DFT results

- Bi₂Se₃ [Pnma, no. 62]: PBEsol theoretical band gap 0.87 eV [observed: Bi2Se3 (tetradymite, R-3m): band gap = 0.27 eV (298 K)]
- CdZn5S6 [P3m1], neutral S vacancy (site 4 of 6), 36-atom cell: HSE06@PBE theoretical widest gap near the Fermi level 2.172 eV, theoretical gap between filled and empty levels 2.172 eV
- Sc3TiN4 [Pm-3m], neutral Ti vacancy, 32-atom cell, from the pure elements: r²SCAN defect formation energy 4.16 eV
- ordered Zn₀.₇₅Cd₀.₂₅As₂ [C222, no. 21]: PBEsol density 5.791 g/cm³, mean distance to the nearest neighbour 2.482 Å, lattice constant a 10.71 Å, lattice constant b 10.96 Å, lattice constant c 4.433 Å, mean distance from Cd to its 4 nearest neighbours 2.681 Å
- GeSSe [P-3m1], neutral S vacancy, 54-atom cell: r2SCAN+D3(BJ) mean outward shift of the defect site's first shell of neighbours 0.270 Å, largest shift of a host atom 0.272 Å
- CsRb5Au2Ge8 [Pmm2]: r²SCAN (remark: doubtful: it includes the strain energy of another functional's geometry) energy of mixing from Rb3AuGe4 and Cs3AuGe4 in the Pmmn structure -0.454 meV/atom
- ordered WS₁.₅Te₀.₅ [Pmn2₁, no. 31]: PBE+D3(BJ) bulk modulus 60 GPa
- Hg₂Zn₃S₄Se(010) surface [Imm2, no. 44], 7.9 Å thick film: r2SCAN+D4 electron affinity 4.21 eV
- PbBi2Te4 [R3m], sheet, 1 layer: r²SCAN (remark: doubtful) electron affinity 5.49 eV
- hexagonal-diamond Ge(10-10) surface [P6₃/mmc, no. 194], slab thickness 10.4 Å, H-passivated: HSE06 electron affinity 3.33 eV
- InBiSb4Se6Te3, sheet: PBEsol (remark: doubtful) electron affinity 4.73 eV
- ordered InP₀.₇₅As₀.₂₅ [R3m, no. 160]: r²SCAN theoretical widest gap near the Fermi level 0.490 eV, theoretical gap between filled and empty levels 0.490 eV
- FeCo₂Ni [P4/mmm, no. 123]: PET-OMat-S (machine-learned potential) bulk modulus 174 GPa
- MgZn₃S₂Se₂(11-20) surface [P3m1, no. 156], 10.0 Å thick film: PBEsol+D3 (remark: doubtful: it includes the strain energy of another functional's geometry) surface energy 0.64 J/m²
- Sn2S3Te [P3m1], neutral S vacancy (site 3 of 3), 24-atom cell: PBE+D3(BJ) density of states within about 0.4 eV of the Fermi level 0.273 states/eV per atom
- HfZr₂Sn₃N₈ [C2/m, no. 12]: PET-OMat-S (machine-learned potential) volume 13.7 Å³ per atom
- MnP₂SnSeS₅, two-dimensional crystal: LDA (remark: doubtful) ionization potential 5.28 eV
- Cd3SSe2 [Immm], (001) surface, 17.7 Å film: PET-MAD-S 1.6 (machine-learned potential) surface energy 0.59 J/m²
- ordered Cd₀.₅Hg₀.₅Se [P-4m2, no. 115]: Stillinger-Weber (force field) elastic Debye temperature 205.3 K
- alpha-Ti [P63/mmc]: PBE resistivity times mean free path, ρλ (along c) 10.07 10⁻¹⁶ Ω m²
- YB₂, thin (11-20)-oriented layer, ca. 12 Å thick, outermost yttrium exchanged for lutetium: PBEsol density of states within about 0.2 eV of the Fermi level 0.359 states/eV per atom
- MgZn₂Te₃ [Cm, no. 8], neutral Mg monovacancy (VMg) (site 1 of 2), supercell size: 36 atoms, reference: pure elements: MACE-MPA-0 (machine-learned potential) defect formation energy 2.78 eV
- Sr₂PdO₃ [Immm, no. 71], neutral O monovacancy (VO) (next to 2 Pd), periodic cell with 30 atoms: LDA theoretical gap between filled and empty levels 0.222 eV
- corundum-type In2O3 [R-3c], Ga substituting for In, 1 in 12: PBEsol substitution energy -0.44 eV